First-principles data

Formula & Case & Functional & Remark & Uncorrected E$_{form}$ of the added N (reference N$_{2}$, 0 K) [eV] \\
\hline
shorted thin-film capacitor of wurtzite-structured Al$_{0.67}$Sc$_{0.33}$N(0001) with Ti-terminated TiN(111) as top and bottom electrodes & 8 cation planes thick, ordered alloy with zigzag chains of the rarer cation, rock-salt TiN strained to fit the film, abrupt single-domain model, polarized from bottom to top, with one added N atom in the top electrode, one per 55 Å², neutral cell & PBEsol on r2SCAN+rVV10 geometries & not checked against measurements; the electrode is strained by up to 5.6% & 5.09 \\